Calculated properties

compound & case & theory & remark & result \\
\hline
single interstitial B atom in a-Ti$_{47}$N$_{33}$O$_{20}$ & relaxed from the largest voids, site-averaged & RPBE on r2SCAN geometries & the same calculation in r2SCAN missed its lab check; a learned potential made the glass; some hops don't start from their lowest state; single hops understate the barrier to diffusion & barrier of the easiest single hop 1.06 eV; solution energy at the easiest hop's saddle (against bulk B) 1.92 eV \\
H$_{3}$O⁺-assisted cleavage of the Si–O bond by H$_{3}$PO$_{4}$ in water for the Si(OSiH$_{3}$)$_{2}$(OH)-OSiH$_{3}$ cluster model of SiO$_{2}$ & associative route in 1 M pre-associated etchant with 3 extra explicit solvent waters & PBE0-D3(BJ)/SMD//B3LYP-D4 & this method missed its lab check & Gibbs energy barrier at 25 °C (largest rise from the reactants or any minimum reached first) 77.1 kJ/mol; log10 of the Eyring rate per bond in s⁻¹ (25 °C, 1 mol/L of preassociated etchant) -0.7 \\
gallium(III) arsenide & As-site Si adjacent to an As monovacancy, M$_{tot}$ = 1 μ_B at q = +1, M$_{tot}$ = 0 μ_B at q = 0 & DFT-HSE06 & one charge is never the lowest (negative U); one vibration describes it poorly; from an extrapolated curve; such barriers missed their lab check, and real ones can be far lower & Marcus capture barrier (hole capture at charge 0) 0.13 eV \\
the aqueous oxidation of the Ge-Ge bond of Ge(GeH3)3-GeH3 (a cluster model of germanium) by peracetic acid with HF & 3 further explicit waters, etchant at 1 mol/L, its parts already together, one-step oxidation & ωB97M-V/SMD//B3LYP-D4 & this method missed its lab check; B3LYP-D4 and ωB97M-V disagree, so the saddle may be misplaced; probably too high, as this functional overestimates saddles with a long O-O bond; ωB97M-V's barriers for Ge and SiGe are far above those from measured etch rates & Gibbs energy barrier at 25 °C (largest rise from the reactants or any minimum reached first) 151.5 kJ/mol; log10 of the Eyring rate per bond in s⁻¹ (25 °C, 1 mol/L of preassociated etchant) -13.8 \\